First-principles data

CaSnTe2 (P4/mmm, #123) by DFT-PBE -> B0 39 GPa